Simulation summary

Compound  Space group  Case  Method  Remark  Result
zinc-blende AlAs  F$\bar{4}$3m  v$_\text{As}$–Be$_\text{Al}$ complex, ground-state structure at each charge state q  HSE06  it may have changed its form; not checked against measurements  change in formation energy at -2% biaxial strain in the (001) plane in the most favourable orientation (charge -1, Fermi level at the valence band top) -484 meV; change in formation energy at -1% strain under uniaxial stress along [110] in the most favourable orientation (charge -1, Fermi level at the valence band top) -219 meV
diamond cubic Si  Fd-3m  Zn on Si's site next to interstitial F, in its lowest form at each charge  HSE06  it may have changed its form  change in formation energy at -2% biaxial strain in the (001) plane in the most favourable orientation (charge -1, Fermi level at the valence band top) 117 meV
diamond-cubic Ge  Fd$\bar{3}$m  F$_\text{i}$–Al$_\text{Ge}$ complex, ground-state structure at each charge state q  HSE06  it may have changed its form  change in formation energy at -2% biaxial strain in the (001) plane in the most favourable orientation (charge 0) 210 meV